Computed values

amorphous InZnO_x (In/Zn = 1/2), O atom (bonded to 1 In and 3 Zn; 2.97 Å from the defect) at an O vacancy holding one H (charge +1; as H on metal; the missing O was bonded to 2 In and 2 Zn; nearest metals Zn at 1.9 Å, In at 2.3 Å, Zn at 2.6 Å, In at 2.7 Å and Zn at 3.1 Å); r²SCAN (remark: such values missed their lab check; a learned potential made the glass; the sign means little, as η is near 1); quadrupole coupling C_Q of ¹⁷O: 2.09 MHz; field-gradient asymmetry η: 0.95
GB diffusion of C in the Σ5 (210)[001] symmetric tilt GB of fcc Cu; GGA-PBEsol (remark: the same calculation in r2SCAN missed its lab check); energy of the substitutional C above the most stable state of C there: 0.34 eV; energy of the interstitial C above the most stable state of C there: 0.00 eV
TiO2 (anatase) with mixed substitutional and interstitial Zn doping (1 in place of Ti and 1 interstitial per 16 f.u.), energetically preferred among the configurations studied, free of stress, space group No. 25 (Pmm2), a ≤ b (ideal anatase host axes); DFT-LDA (remark: not checked against measurements; functionals give different space groups); lattice constant a: 3.761 Å; lattice constant b: 3.792 Å; lattice constant c: 9.447 Å; volume per formula unit: 33.68 Å³
the reaction Co(CH3N(CH3)CH2CHN(CH3)CH3)Cl* → CoCl* + CH3N(CH3)CH2CHN(CH3)CH3* on Co(0001); harmonic transition-state theory on r2SCAN+rVV10//rev-vdW-DF2 (remark: the same calculation in rev-vdW-DF2 missed its lab check on barriers; an earlier saddle may be higher); log10 of the forward rate constant in s⁻¹ (200 °C): 2.9; log10 of the forward rate constant in s⁻¹ (300 °C): 4.7; log10 of the forward rate constant in s⁻¹ (400 °C): 6.0
rhombohedral LaAlO3 in R-3c, Au on La's site; r²SCAN; distance from the Au atom to its nearest neighbour, O (charge +1): 2.05 Å; displacement of the Au atom from the lattice site (charge +1): 0.82 Å; distance from the Au atom to its nearest neighbour, O (charge 0): 2.08 Å; displacement of the Au atom from the lattice site (charge 0): 0.70 Å; distance from the Au atom to its nearest neighbour, O (charge -2): 2.55 Å; displacement of the Au atom from the lattice site (charge -2): 0.02 Å
one Re atom on free-standing monolayer 1H-MoS2 with Re in place of one Mo, where the adatom comes to rest; r2SCAN+rVV10; Bader charge of Re: 0.81 e
a single Ni adatom on Pt(111); GGA-PBEsol (remark: the same calculation in r2SCAN+rVV10 missed its lab check on metal adatoms); adsorption energy from the free atom (negative if bound): -4.393 eV
gallium nitride (GaN), B_{Ga}-Mn_{Ga} complex, charge +1, C1 symmetry, local vibrational mode: the highest of 10; r²SCAN (remark: may lie within the host's longitudinal optical band); isotope shift of the harmonic wavenumber (¹⁰B in place of ¹¹B at the defect's B): 16.6 cm-1
nitrogen-doped t-Hf0.5Zr0.5O2 (P42/nmc), anion-site dopant fraction 3.12%, compensating oxygen-vacancy fraction 1.56% of O sites, in-plane cell vectors of the polar phase's (111) plane scaled by +2% biaxial strain, own orientation of lowest energy, one special quasi-random Hf16Zr16O61N2 cell; r2SCAN+rVV10 (remark: the tetragonal cell is distorted, and is tetragonal only on average); mean Born effective charge of Hf: 5.23 e; mean Born effective charge of Zr: 5.30 e; mean Born effective charge of O: -2.65 e; mean Born effective charge of N: -3.26 e
amorphous GaZnO_x (Ga/Zn = 1/1), O atom (bonded to 1 Ga and 2 Zn; 3.09 Å from the defect) at an O vacancy (charge +2; the missing O was bonded to 2 Ga and 1 Zn; nearest metals Ga at 2.0 Å, Ga at 2.1 Å, Zn at 2.5 Å, Ga at 3.3 Å and Ga at 3.4 Å); HSE06 on r2SCAN geometries (remark: such values missed their lab check; a learned potential made the glass); quadrupole coupling C_Q of ¹⁷O: -2.73 MHz
a 2-atom Pd cluster on TiN(111), with a full layer of O in the places of the next N, lowest form found, unreacted with the surface; RPBE (remark: the same calculation in r2SCAN+rVV10 missed its lab check; an idealized termination); binding energy per atom against isolated adatoms (positive if bound): 0.13 eV; energy to detach one atom as an isolated adatom: 0.25 eV; binding energy per atom against free atoms (positive if bound): 0.98 eV
bare InP(110), recoil ejection of In from the surface, kick along the outward normal to the In atom, which has 3 In-P bonds to the surface and lies 0.64 Å below the highest atom, 1.47 nm² cell at 0 K; r2SCAN molecular dynamics (remark: not checked against measurements; from the kinematics of one elastic head-on hit from behind, so not a sputtering threshold); minimum He ion energy to give the threshold recoil: 50.7 eV; minimum Ne ion energy to give the threshold recoil: 13.0 eV; minimum Ar ion energy to give the threshold recoil: 8.63 eV; minimum Kr ion energy to give the threshold recoil: 6.77 eV; minimum Xe ion energy to give the threshold recoil: 6.64 eV; minimum electron energy to give the threshold recoil: 273 keV